First-principles data

Within PET-OMat-S+D3(BJ) (machine-learned potential), tetragonal AgCdSbS₄ [I-4, no. 82] is found to have a bulk modulus of 25 GPa.

Within HSE, CaAuIn3 [I4mm] is found to have a bulk modulus of 55 GPa.

Within PET-OMat-S (machine-learned potential), tetragonal MnPd₈ [I4/mmm, no. 139] is found to have a bulk modulus of 139 GPa.

Within MACE-MPA-0 (machine-learned potential), tetragonal MnCu₅P [P4/mmm, no. 123] is found to have a bulk modulus of 124 GPa.

Within GGA-PBEsol, hexagonal CaMg₆La [P-6m2, no. 187] is found to have a bulk modulus of 33 GPa.

Within PET-OMAD-S (machine-learned potential), trigonal CsGeBiI₆ [P312, no. 149] is found to have a bulk modulus of 9 GPa.

tetragonal TaCo₄Si₅ [P4/mmm, no. 123] was studied in GGA-PBEsol, where its bulk modulus equals 226 GPa.

LiZnGe [P63/mmc] was studied in r²SCAN, where its bulk modulus equals 56 GPa.